Simulation summary

* tetragonal Sn₂Pd₄La (space group P4₂/mnm, #136), (100) facet, t_film = 12.0 Å: GGA-PBEsol work function 3.3 eV
* orthorhombic BiIn₂Pd₈ (space group Cmmm, #65): GGA-PBEsol electronic density of states near the Fermi level (within about 0.4 eV) 0.485 states/eV per atom
* tetragonal AlInTi₂ (space group P4/mmm, #123): HSE electronic density of states near the Fermi level (within about 0.4 eV) 0.539 states/eV per atom, G_Hill 75.92 GPa, polycrystalline Young's modulus (Hill) 186.6 GPa, elastic stiffness coefficient c11 234.9 GPa, elastic stiffness coefficient c12 50.41 GPa, elastic stiffness coefficient c13 68.41 GPa
* tetragonal MnSr₂TeO₆ (space group I4/m, #87), (100) facet, t_film = 5.6 Å: GGA-PBEsol (remark: not the ground state) ionization potential (IP) 4.8 eV
* orthorhombic ZnCu₆Au₅ (space group Immm, #71), (001) facet, t_film = 5.9 Å: r²SCAN mean distance to the closest neighbouring atom 2.614 Å, height difference between the highest and lowest nuclei in the film 4.028 Å, closest atom–atom distance 2.568 Å
* C-type gadolinium(III) oxide, oxygen-site hydrogen (H_O), 1 in every 24 substituted: GGA-PBEsol net spin magnetisation per cell 111 μB, largest atomic spin magnetic moment 6.846 μB
* monoclinic ZnNi₈Co₂ (space group C2/m, #12): N12 electronic density of states near the Fermi level (within about 0.4 eV) 1.279 states/eV per atom, spin polarization around the Fermi energy -55.67 %, largest atomic spin magnetic moment 1.608 μB
* rock-salt MgSe (space group Fm-3m): M06-SX onset of the high-absorption region (α ≥ 10/μm) 4.859 eV, reflectivity at 589 nm 17.57 %, n(589 nm) 2.443, 589 nm extinction coefficient 0.000, n(193 nm) 3.655, 193 nm extinction coefficient 2.022 [measured: refractive index 2.44 (rock salt, at 589 nm)]
* rhombohedral Sc₂GeTe (space group R3̄m, #166), neutral scandium vacancy (V_Sc), 28-atom simulation cell: HSE12s electronic density of states near the Fermi level (within about 0.4 eV) 0.258 states/eV per atom
* tetragonal Ga₂PtZr₂ (space group P4/mbm, #127), (100) facet, t_film = 16.2 Å: r²SCAN work function 3.6 eV
* BiInO3 (space group Pnma), (001) surface, 11.2 Å film: r²SCAN ionization potential (IP) 5.2 eV
* CaCu9Cd2 (space group P4/mbm), (100) surface, 12.4 Å film: BEEF-vdW electronic density of states near the Fermi level (within about 0.2 eV) 0.297 states/eV per atom
* tetragonal Co₆BaAs₄ (space group I4/mmm, #139): GGA-PBEsol E_form -0.4 eV per atom
* orthorhombic PtW (space group Amm2, #38), platinum-site palladium (Pd_Pt) (next to 4 Pt and 8 W), 1 in every 18 substituted: r²SCAN substitutional energy 0.6 eV
* orthorhombic Y₃LaAs₄ (space group Cmmm, #65), neutral antisite yttrium on the lanthanum sublattice (Y_La), supercell size: 32 atoms, reference: pure elements: PET-OMAD-S (machine-learned potential) formation enthalpy -0.5 eV
* monoclinic NbSr₂SbO₇ (space group Cm, #8): SevenNet-l3i5 (machine-learned potential) θD from the mean sound velocity 460.5 K